We ran ωB97M-V/SMD//B3LYP-D4 on the aqueous cleavage of the Si-O bond of Si(OH)2-O in the ring Si(OH)2O(Si(OH)2O)3 (a cluster model of SiO2) by HF with H3O⁺ (3 further explicit waters, etchant at 1 mol/L, its parts already together, associative path) (remark: this method missed its lab check; in ωB97M-V/SMD it lies below a neighboring minimum, so is no barrier from that side) and found that its Gibbs free energy change from the isolated reactants to the second transition state (hydrogen transfer) at 25 °C is 28.5 kJ mol⁻¹ and its relative Gibbs energy of TS4 (Si-O bond breaking, 25 °C, separated reactants set to zero) is 28.8 kJ mol⁻¹.